| Compound | Symmetry | Case | Functional | Remark | Result |
|---|---|---|---|---|---|
| one N atom replacing one O atom in amorphous In-Zn oxide (In:Zn atomic ratio 1:3) | - | at an O site originally bonded to Zn at 1.96 Å, Zn at 1.96 Å, Zn at 1.99 Å, In at 2.18 Å | HISS | a learned potential made the glass; not checked against measurements, and a related check on crystals missed; a single hole may be bound too weakly; one site in one model; may include the glass's own relaxation | defect correlation energy U_eff 0.49 eV |
| an isolated pair of neutral Ga and Kr atoms | - | lowest electronic state found, relative to the separate atoms | scalar-relativistic Hartree-Fock | not checked against measurements | E_int at R = 0.6 Å 1019.1 eV; E_int at R = 0.7 Å 573.0 eV; E_int at R = 0.8 Å 331.1 eV; E_int at R = 0.9 Å 203.2 eV; E_int at R = 1 Å 131.3 eV; E_int at R = 1.1 Å 87.98 eV |
| β-Ga2O3 | C2/m | S on O's site, on the 4i site with 3 Ga neighbours at a mean 1.91 Å, with the pure elements as reservoirs | DFT-HSE06 | not checked against measurements | energy of defect formation with the Fermi level at the gap centre 3.20 eV; favoured charge state with the Fermi energy at the middle of the band gap 0.00 e; formation energy in the +2 charge state with the Fermi level at the valence band maximum 0.08 eV; formation energy in the 0 charge state with the Fermi level at the valence band maximum 3.20 eV |
| one copper atom incorporated substitutionally on the silicon sublattice of tetragonal MoSi₂ at 4.5 Å below the Mo/Si-terminated (110) surface | - | - | BEEF-vdW on rescaled rev-vdW-DF2 geometries | the same calculation in rev-vdW-DF2 missed its lab check on pure metals; run without spin, though it may be magnetic | Cu-for-Si substitution energy vs. solid copper and silicon 1.76 eV |
| gas-phase oxidative addition CoCp(CO) + H2 → CoH2Cp(CO) | - | - | ωB97X-D3(BJ) | - | entropy change at 298 K and 1 bar from the separated reactants to the singlet activated complex of step 2 of 2 -137.6 J/(mol K); ZPE contribution to ΔH‡ referenced to infinitely separated reactants (singlet channel, step 2 of 2) 15.8 kJ/mol |
| the reaction CoCp(CO)* → Co(CO)* + (Cp)* on Co/Si-terminated CoSi(100) | - | - | RPBE//rev-vdW-DF2 | - | E_TS − E_IS, with the adsorbed reactant as initial state 1.35 eV |
| CH₃C(O)CHCHCHCH/Rh(211) | - | - | rev-vdW-DF2 | this method missed its lab check | formation energy (gas-phase references: CH₄, H₂O, H₂) 4.53 eV |
| transition state for gas-phase ligand exchange between MoI₄ and Si₂H₆ to give MoHI₃ and SiH₃SiH₂I | - | triplet path | ωB97X-V | - | absolute frequency of the imaginary mode 188 cm^-1; Mo–Si bond length (additional bond between the reactants) 2.63 Å; Mayer bond order of the additional Mo–Si bond between the two reactants 0.48; Mo–H bond length (additional bond between the reactants) 2.02 Å; Mayer bond order of the additional Mo–H bond between the two reactants 0.24; Hirshfeld charge of the first reactant fragment -0.13 e |
| surface reaction Al(CH₃)₂* + RuCl₄* ⟶ Al(CH₃)₂Cl* + RuCl₃* on the Al-terminated RuAl(100) slab | - | - | harmonic transition-state theory on r2SCAN+rVV10//rev-vdW-DF2 | the same calculation in rev-vdW-DF2 missed its lab check on barriers; a bond is so stretched that an adsorbate may be little more than its pieces | lg(k_rev/s⁻¹) at 300 °C, site-normalised, unit coverages 4.3 |
| amorphous hydrogenated carbon (a-C:H) containing 36 at.% hydrogen (C₉₆H₅₄ model) | - | reaction C=C + HF → C(F)-CH of one molecule with one C=C bond, at one 1.32 Å bond picked as typical, with the attacked C bonded to 3 C, and the double bond's other C to 3 C at angles of 116° and 126° to the bond, at the transition state | r2SCAN+rVV10 | the glass is a bond-switching model | q_Bader(attacked C) 0.02 e; Bader charge of the double bond's other C -0.05 e; q_Bader(F of the molecule) -0.71 e; AIM charge on the hydrogen atom being transferred 0.32 e |
| bare amorphous InGaZnO4 | - | surface Ga atom (bonded to 4 O, and to N of the adsorbate; 2.0 Å below the adsorbate-free surface's top heavy atom) beside intact adsorbed Sn(NMe2)4, coverage 0.86 per nm² | r2SCAN on r2SCAN+rVV10 geometries | one small patch, and a learned potential made the glass | Bader charge on Ga in the ground state 1.90 e; final-state partial charge on Ga from Bader analysis, including the charge of the core hole 2.27 e |
| reaction Ni(tmeda)Cl2(g) + 11/3 AlH3(N(CH3)3)(g) → NiAl3(s) + 2/3 AlCl3(g) + tmeda(g) + 11/3 N(CH3)3(g) + 11/2 H2(g) | - | tmeda: tetramethylethylenediamine | CCSD(T) with measured sublimation enthalpies and rev-vdW-DF2's formation energy of the solid | - | heat of reaction at 298 K (ΔH) -1.85 eV |
| Al(CH₃) on CoAl(110) with mixed Al/Co termination | - | 0.91 nm² cell | rev-vdW-DF2 | not checked against measurements | adlayer formation energy per adsorbate at 1.1/nm², with bulk Al, gaseous CH₄ and gaseous H₂ as reference states -0.93 eV; adlayer formation energy per adsorbate at 2.2/nm², with bulk Al, gaseous CH₄ and gaseous H₂ as reference states -0.98 eV; adlayer formation energy per adsorbate at 3.3/nm², with bulk Al, gaseous CH₄ and gaseous H₂ as reference states -0.99 eV; adlayer formation energy per adsorbate at 4.4/nm², with bulk Al, gaseous CH₄ and gaseous H₂ as reference states -1.02 eV; adlayer formation energy per adsorbate at 6.6/nm², with bulk Al, gaseous CH₄ and gaseous H₂ as reference states -0.99 eV; adlayer formation energy per adsorbate at 7.7/nm², with bulk Al, gaseous CH₄ and gaseous H₂ as reference states -0.89 eV |
| aniline adsorbed on amorphous Al2O3 with 7.2 F per nm² | - | coverage 0.90 per nm², intact | r2SCAN+rVV10 | not checked against measurements; one small patch, and a learned potential made the glass; the surface is metastable, as it has a lower form; a bond of the surface opens | electronic adsorption energy ΔE_ads, exothermic negative -2.00 eV |
| polar Pca2₁ phase of HfO₂ with 9.38 cat.% Ba and compensating vacancies on 4.69% of O sites | - | stress-free, one quasi-random Hf29Ba3O61 cell, single domain, axis 1 the long one and 3 along the polarization as counted from fluorite | DFT-r2SCAN | not checked against measurements; a more distorted form of the stress-free polar phase is lower | elastic constant C44 78 GPa; elastic constant C55 67 GPa; elastic constant C66 97 GPa |
| GaAs | F-43m | N on As's site at the As core of the Lomer edge dislocation, Burgers vector 1/2⟨110⟩, line along ⟨110⟩, glide plane (001), core structure: 5/7 ring, one defect per 16.0 Å of line | DFT-r2SCAN | the crystal between the cell's cores is strongly sheared | shortest interatomic distance from N in the bulk crystal (charge state 0) 2.07 Å; Löwdin atomic charge on N in the bulk (q = 0) -0.71 e; ΔV_rel (bulk, q = 0) -29.3 Å^3 |
| polar Pca2₁ phase of Hf₀.₅Zr₀.₅O₂ with 3.12 cat.% Ca and compensating vacancies on 1.56% of O sites | - | stress-free, one quasi-random Zr16Hf15CaO63 cell, single domain, axis 1 the long one and 3 along the polarization as counted from fluorite | r2SCAN+rVV10 | not checked against measurements | piezoelectric coefficient d33 -2.2 pm/V; piezoelectric coefficient d31 -1.6 pm/V; piezoelectric coefficient d32 -2.9 pm/V; piezoelectric coefficient d15 -2.2 pm/V; piezoelectric coefficient d24 7.3 pm/V; d33,f of a substrate-clamped film along the c axis -3.60 pm/V |
| Ni on Ag(110) in pseudomorphic registry | - | 2 monolayers | r2SCAN+rVV10 | two layers have merged into one denser, buckled layer | surface work function 5.03 eV; shortest distance between the first layer and substrate Ag atoms 2.76 Å; Bader atomic charge averaged over the first layer 0.05 e; unsigned Hirshfeld spin moment per atom in the outermost layer 0.88 Bohr magnetons; d-band centre of the outermost atomic layer, referenced to the Fermi energy -1.74 eV |
| silicon nitride wet-etch step in which H2O cleaves the Si-N bond of the model cluster Si(NH₂)₃-NHSi(NH₂)₃ in aqueous solution | - | 3 further explicit waters, in pure water, associative path | ωB97M-V/SMD//B3LYP-D4 | this method missed its lab check | Gibbs free energy of the reactant complex relative to the separated reactants at 25 °C 5.4 kJ/mol; Gibbs free energy of the first transition state (Si-O bond formation) relative to the separated reactants at 25 °C 72.1 kJ/mol; G_rel of the 1st intermediate (adduct, T = 25 °C, referenced to separated reactants) -6.5 kJ/mol; G_rel of the 2nd TS (2 H transfers, T = 25 °C, zero at isolated reactants) 30.7 kJ/mol; Gibbs free energy change from the separated reactants to the second intermediate, an adduct, at 25 °C 9.1 kJ/mol; ΔG‡ for Si-N bond cleavage via TS3 measured from the separated reactants at 25 °C 25.5 kJ/mol |
| Al adatom on a free-standing 1T-PtS₂ monolayer containing a single top-layer S vacancy | - | where it lands from above | r2SCAN+rVV10 | this method missed its lab check | h above the central plane of the sheet 0.96 Å |
| wurtzite gallium nitride | - | Mn replacing Ga | r2SCAN with HSE06 band edges | this method missed its lab check | highest thermodynamically stable charge state 2 e; lowest stable charge state -1 e |
| (3-aminopropyl)triethoxysilane adsorbed on TiN(111), with a full layer of NH in the places of the next N | - | coverage 0.68 per nm², intact | r2SCAN+rVV10 | an idealized termination | surface distortion energy 0.05 eV; ΔE_def of the adsorbate 0.01 eV; interaction energy of the deformed adsorbate and surface -1.00 eV; nonlocal dispersion contribution to the adsorption energy -0.70 eV |
| gas-phase reaction TiCl₃(NH₃)⁻ → TiCl₃⁻ + NH₃ | - | - | ωB97M-V//ωB97X-D3(BJ) | not checked against measurements | dissociation energy D_0 0.67 eV |
| Ge(110) surface with all other surface sites capped by H | - | reaction Si2H6(g) → SiH3* + SiH3* (dissociative adsorption) at two bonded surface atoms (bare Ge and bare Ge), 1.36 nm² cell | r2SCAN+rVV10 | this method missed its lab check on barriers | transition-state energy relative to the adsorbed state 0.78 eV; transition-state energy relative to the separated reactants 0.39 eV; E_a,rev 2.38 eV; overall energy barrier (largest rise from any state to a later one) 0.78 eV |
| monoclinic zirconium dioxide | P2₁/c, no. 14 | Sb replacing Zr, charge +1, no free-carrier scattering, 1e20 defects/cm³ | PBEsol (partly with r2SCAN force constants) + T-matrix and Boltzmann transport | the same calculation in r2SCAN missed its lab check on dopants that give free carriers; the defect's scattering is probably a little low; the host's anharmonic force constants fit less well than usual | average rate of phonon scattering by defects at 1.5 THz 16 ns⁻¹; average rate of phonon scattering by defects at 2 THz 120 ns⁻¹; average rate of phonon scattering by defects at 3 THz 47 ns⁻¹; average rate of phonon scattering by defects at 4 THz 42 ns⁻¹; average rate of phonon scattering by defects at 6 THz 49 ns⁻¹; average rate of phonon scattering by defects at 8 THz 67 ns⁻¹ |
| water-solvated [Ge(C₂H₃O₂)(C₂H₄O₂)(OH)₃] complex | - | trigonal bipyramidal, singlet, ligand bound by 2 carboxyl O, protonated at carboxyl O; ligand, in any protonation state: acetate | ωB97M-V/SMD//B3LYP-D4 with no outer waters | - | HOMO energy -10.673 eV; E(LUMO) (may correspond to a diffuse state) 0.649 eV; solvation energy ΔE_solv in implicit solvent -66.3 kJ/mol; dipole moment μ 7.13 D |
| AlN(0001) with three NH₂ and one NH₃ per four surface Al atoms | - | bis(ethylbenzene)molybdenum adsorbed, 1.00 nm² cell, gas at 10 Pa | transition-state theory on r2SCAN+rVV10 | not checked against measurements; a structure isn't fully relaxed; the polar slab has an unscreened field | lg θ_eq for molecular adsorption at 250 °C, with no reactions considered -6.0 |
| gas-phase reaction Ga(CH2SiMe3)Cl2 → GaCl2 + CH2SiMe3 | - | - | a collision-limit estimate on ωB97M-V//PBE0-D3(BJ) | not checked against measurements | common logarithm of an upper bound on the high-pressure-limit rate constant in s⁻¹ at 200 °C -15.9; common logarithm of an upper bound on the high-pressure-limit rate constant in s⁻¹ at 300 °C -9.6; common logarithm of an upper bound on the high-pressure-limit rate constant in s⁻¹ at 400 °C -5.3 |
| β-Si₃N₄(0001) surface with 6.0 NH₂ and 6.0 NH groups per nm² | - | C atom (in C6H16HfN2; bonded to 2 H, N and C; one of 2 alike) of the adsorbed product of the step N-H* + N-Hf(NEtMe)3* → (N)2Hf(NEtMe)2* + HNEtMe (earlier: Hf(NEtMe)4 binds at N-H and loses NEtMe as HNEtMe), coverage 0.67 per nm² | r2SCAN on r2SCAN+rVV10 geometries | the product may have lower forms | Bader charge on C in the ground state 0.41 e; final-state partial charge on C from Bader analysis, including the charge of the core hole -0.74 e; number of electrons gained by the adsorbate on core-hole formation from Bader analysis, which overestimates the charge transfer 0.13; range of initial-state C 1s core-level shifts among like atoms (max − min) 0.25 eV |
| Al(N(CH₃)₂)Br* → AlBr* + N(CH₃)₂* on the Al/Sc-terminated Al₃Sc(111) surface | - | - | harmonic transition-state theory on RPBE//rev-vdW-DF2 | no saddle was found on the path | log10(k_1/s⁻¹), forward step, T = 200 °C 8.8; log10(k_1/s⁻¹), forward step, T = 300 °C 9.9; log10(k_1/s⁻¹), forward step, T = 400 °C 10.6; lg(k_rev/s⁻¹) at 300 °C, site-normalised, unit coverages 12.2 |
| 4H-silicon carbide | - | Co replacing Si, 4H polytype, hexagonal (h) Si site, charge -2, 3 unpaired electrons, no free-carrier scattering, 1e20 defects/cm³, averaged over directions | PBEsol (partly with r2SCAN force constants) + T-matrix and Boltzmann transport | the same calculation in r2SCAN missed its lab check on dopants that give free carriers; the defect's scattering is probably a little low; leaves out scattering by the defect's spin or reorientation; from a small supercell, whose images affect the defect strongly | κ_L (300 K, boundary MFP 20 nm) 24.0 W m-1 K-1; κ_L (300 K, boundary MFP 100 nm) 50.0 W m-1 K-1; κ_L (300 K, boundary MFP 1000 nm) 93.4 W m-1 K-1 |
| clean W(110) | - | reaction Hf(NMe2)4 → C8H23HfN4* + H* (by C-H scission; Hf(NMe2)4 = tetrakis(dimethylamido)hafnium) at a full inhibitor layer of butyl(dimethylamino)dimethylsilane (bound by SiMe2(nBu)(NMe2) → SiC8H20N* + ½ H2; 2.0 per nm²), less one molecule per cell,, 1.48 nm² cell, gas at 10 Pa | transition-state theory on r2SCAN+rVV10 | not checked against measurements; with estimated vibrations | Arrhenius activation energy at 250 °C, relative to the adsorbed state 0.50 eV; log10(A / s⁻¹) for the reaction from the adsorbed state at 250 °C 8.5; log10[k(250 °C)/s⁻¹] for the adsorbed precursor state reacting 3.7; log10 of the fraction of impinging molecules that react at 250 °C -8.1 |